Computed values

GGA-PBEsol run on Pd₂Pt₂GeSi (Cm), nickel-for-silicon substitution (NiSi) (next to 4 Pd and 4 Pt), substitution level 1/6 finished: substitution energy = 2.50 eV
MACE-MPA-0 (machine-learned potential) run on CdAlGaS4 (P2), Bi substituting for Cd (site 2 of 2), 1 in 4 finished: substitution energy = 1.72 eV
MACE-MPA-0 (machine-learned potential) run on GaAlN2 (Pmc21), Sn substituting for Ga, 1 in 8 finished: substitution energy = 1.71 eV
GGA-PBE run on TaTiSi₄ (C2), molybdenum-for-titanium substitution (MoTi), substitution level 1/5 (remark: doubtful: it includes the strain energy of another functional's geometry) finished: substitution energy = 1.32 eV
GGA-PBEsol run on NbSrKPO₆ (F4̄3m), scandium-for-niobium substitution (ScNb), substitution level 1/4 finished: substitution energy = -4.57 eV
r²SCAN+rVV10 run on HfZrSe2Te2 (P-3m1), In substituting for Hf, 1 in 4 (remark: doubtful: it includes the strain energy of another functional's geometry) finished: substitution energy = 2.75 eV
GGA-PBEsol run on Al₂Ga₃InN₆ (Pm), lead-for-aluminum substitution (PbAl) (site 2 of 2), substitution level 1/4 finished: substitution energy = 5.71 eV
GGA-PBE run on Z phase (CrNbN), manganese-for-chromium substitution (MnCr), substitution level 1/8 (remark: doubtful) finished: substitution energy = 0.19 eV